Computed values

According to rev-vdW-DF2, cubic spinel cadmium chromite has a formation enthalpy of -1.86 eV/atom.
According to SCAN, α-manganese(III) oxide (No. 61) has a formation enthalpy of -2.09 eV/atom. In experiments on it, the formation enthalpy is -958 kJ/mol (orthorhombic).
At the HSE06, corrected for spin-orbit coupling level, ottemannite tin sesquisulfide shows a formation enthalpy of -0.42 eV/atom. When it is measured, the formation enthalpy is -63 kcal/mol (298 K).
At the PBE0 level, Ba1 Nd2 O10 Ti3 (No. 11) (remark: it relaxed far from the starting structure) shows a formation enthalpy of -3.41 eV/atom.
At the optB86b-vdW level, Eu1 P2 Zn2 (No. 164) shows a formation enthalpy of -0.77 eV/atom.
According to MS2, CsCl-type nitinol has a formation enthalpy of -0.33 eV/atom. Measurements on TiNi (Pm-3m) find a formation enthalpy of -15.9 kcal/mol (CsCl type, 298 K).
At the vdW-DF3-opt2 level, SeO2 (P42/mbc) shows a formation enthalpy of -0.78 eV/atom. Experiment gives SeO2 (P42/mbc) a formation enthalpy of -225.4 kJ/mol (tetragonal, 298.15 K).
At the r2SCAN+D4 level, B12 Ga3 I1 K3 S12 Sm1 (No. 182) shows a formation enthalpy of -0.93 eV/atom.